Simulation summary

Q: What does DFT-HSE06 give for the Na_Mo defect (6-fold site) in beta′-MoO3 (P21/c, no. 14) (1/8 substitution) (remark: doubtful: the cell isn't fully relaxed)?
A: The ΔE_sub is 11.59 eV.

Task: estimate the DFT-HSE06 result for the N_C defect in yttrium indium carbide Y6In2C (Fm-3m, no. 225) (1/4 substitution).
Answer: ΔE_sub -1.74 eV

Q: What does PET-MAD-S 1.6 (machine-learned potential) give for the Zn_In defect (site 2 of 2) in Ti-Au-In compound Ti4AuIn3 (P4/mmm, no. 123) (1/12 substitution)?
A: The ΔE_sub is 0.00 eV.

Task: estimate the DFT-PBEsol result for the Sc_In defect (site 2 of 2) in indium gallium nitride In3Ga2N5 (I-4m2, no. 119) (1/15 substitution).
Answer: ΔE_sub -3.38 eV

Q: What does DFT-PBEsol give for Zn substituting for Co in CrMn2Co (Fm-3m) (1 in 8) (remark: doubtful)?
A: The ΔE_sub is 0.45 eV.

Task: estimate the DFT-HSE06 result for the S_N defect in WNb2CN2 (P-6m2, no. 187) (1/8 substitution).
Answer: ΔE_sub 2.11 eV

Q: What does r²SCAN+rVV10 give for the Re_Zn defect in zinc telluride ZnTe (1/16 substitution)?
A: The ΔE_sub is 4.83 eV.

Q: What does DFT-HSE06 give for Hf substituting for Sb in BaSb2B2O7 (R32) (1 in 8) (remark: doubtful: it includes the strain energy of another functional's geometry)?
A: The ΔE_sub is -2.50 eV.

Q: What does DFT-r2SCAN give for the P_S defect in Be2SSe (P-4m2, no. 115) (1/16 substitution)?
A: The ΔE_sub is 3.13 eV.

Q: What does DFT-HSE06 give for Pt substituting for Ta in M-type GdTaO4 (C2/c) (1 in 4) (remark: doubtful: it includes the strain energy of another functional's geometry)?
A: The ΔE_sub is 10.98 eV.

Task: estimate the r²SCAN+SOC result for the Bi_Te defect (site 6 of 6) in beryllium mercury zinc telluride Be2HgZn3Te6 (Cm, no. 8) (1/18 substitution) (remark: doubtful: it includes the strain energy of another functional's geometry).
Answer: ΔE_sub 1.93 eV

Task: estimate the DFT-PBEsol result for the Cd_Ca defect in Ba-Ca-La-Rh compound BaCaLa2Rh (P2/m, no. 10) (1/6 substitution).
Answer: ΔE_sub -0.29 eV

Q: What does PET-OMat-S (machine-learned potential) give for the Zn_Mn defect (site 1 of 2) in ruthenium manganese sulfide RuMn3S6 (R-3, no. 148) (1/9 substitution) (remark: not the ground state)?
A: The ΔE_sub is 0.66 eV.

Task: estimate the MACE-MPA-0 (machine-learned potential) result for the Al_Zn defect (site 3 of 3) in Ca-Zn compound CaZn11 (I41/amd, no. 141) (1/22 substitution).
Answer: ΔE_sub 0.10 eV

Task: estimate the DFT-PBEsol result for the Re_Ta defect (site 2 of 2) in 6R-TaSe2 (R3m, no. 160) (1/8 substitution) (remark: doubtful: it includes the strain energy of another functional's geometry).
Answer: ΔE_sub 1.08 eV

Task: estimate the SevenNet-l3i5 (machine-learned potential) result for Ge substituting for O (6-fold site) in SrRuO3 (I4/mcm) (1 in 24).
Answer: ΔE_sub 5.84 eV

Q: What does r²SCAN+SOC give for the C_B defect in scandium nickel boride Sc2Ni6B (Fm-3m, no. 225) (1/4 substitution) (remark: doubtful: it includes the strain energy of another functional's geometry)?
A: The ΔE_sub is 1.05 eV.

Q: What does DFT-r2SCAN give for the Sb_P defect in GaBaP2O8 (P-3, no. 147) (1/6 substitution)?
A: The ΔE_sub is 5.49 eV.

Q: What does AM05 give for the Fe_Si defect (next to 2 Si and 6 Zr) in zirconium silicide ZrSi2 (Cmcm, no. 63) (1/36 substitution) (remark: doubtful: it includes the strain energy of another functional's geometry)?
A: The ΔE_sub is 1.36 eV.

Q: What does DFT-r2SCAN give for the Mg_Ir defect in iridium germanide IrGe4 (P3121, no. 152) (1/6 substitution)?
A: The ΔE_sub is 2.91 eV.

Task: estimate the DFT-PBEsol result for the Bi_Ge defect in titanium platinum nickel germanide Ti2PtNiGe2 (P-4m2, no. 115) (1/8 substitution).
Answer: ΔE_sub 1.73 eV

Task: estimate the PET-OMAD-S (machine-learned potential) result for the Ge_Ga defect (site 1 of 3) in La-Ga-Sn compound La4Ga3Sn (Pmm2, no. 25) (1/12 substitution).
Answer: ΔE_sub -0.68 eV

Task: estimate the vdW-DF-cx result for the Pb_Ga defect in Ga-Al compound GaAl5 (P-3m1, no. 164) (1/4 substitution) (remark: doubtful: it includes the strain energy of another functional's geometry).
Answer: ΔE_sub 1.19 eV

Task: estimate the DFT-HSE06 result for Sn substituting for Pt in PtSbTe (P213) (1 in 8).
Answer: ΔE_sub 2.00 eV